- TaN (space group P-62m), Pt on N's site, rich limits set by the pure elements or spontaneous vacancies, ignoring other compounds: PBEsol on r²SCAN geometries (remark: not checked against measurements; may not be converged with the cell's size) solution energy of Pt under Ta-rich conditions, relative to bulk Pt 5.11 eV, solution energy of Pt under N-rich conditions, relative to bulk Pt 7.80 eV
- reaction AlH(CH3)2* → AlH(CH3)* + CH3* on Al-terminated RuAl(100) precovered with 2.5 Me-amd per nm², 1.61 nm² cell, Me-amd: N,N'-dimethylacetamidinate: rev-vdW-DF2 (remark: this method missed its lab check on clean surfaces' barriers) forward activation barrier from the adsorbed reactant 0.97 eV, Ea,rev (from separately adsorbed products) 0.88 eV, transition-state energy referenced to the vapor-phase reactant -0.76 eV